DFT results

Task: estimate the DFT (PBE) result for the (110) surface of zinc-blende AlAs in F-43m (14.1 Å film) (remark: doubtful: it includes the strain energy of another functional's geometry).
Answer: surface energy 0.8 J/m²

Q: What does MACE-MPA-0 (machine-learned potential) give for the (110) B2 PdCu surface (6.4 Å thick film)?
A: The surface energy is 1.3 J/m².